Computed values

Ru3Ir in Pmm2, orthorhombic, constrained to the Ru3Ni lattice by OFR2 -> electronic DOS in a window of about ±0.2 eV centered on the Fermi energy 0.730 states/eV per atom, Fermi velocity averaged over the Fermi surface 6.296 10⁵ m/s
HfZrCS in R3m, rhombohedral by SevenNet-0 (machine-learned potential) -> ΔEf -1.4 eV/atom
Mn3WB8 in Fmmm by DFT-PBEsol -> bulk elastic modulus 283 GPa
CuHg2AlSe4 in I-4, tetragonal by DFT-PBEsol -> ΔEf -0.4 eV/atom